Calculated properties

compound & space group & method & vacuum level offset ΔE_vac between the two sides of an isolated layer [eV] & electron affinity of the freestanding monolayer [eV] \\
\hline
alpha-stannous sulfide & Pnma & rev-vdW-DF2 & 0.00 & 3.315 \\